amorphous HfO2 with 6.7 OH per 100 Å² of surface, reaction ZnEt2 → ZnEt* + Et* (ZnEt2 = diethylzinc), A = 1.19 nm² per cell
functional: ωB97M-V//r2SCAN+rVV10
remark: not checked against measurements; one patch of a glass that a learned potential made
energy of the adsorbed products relative to the separated reactants, with surface annealing: -0.75 eV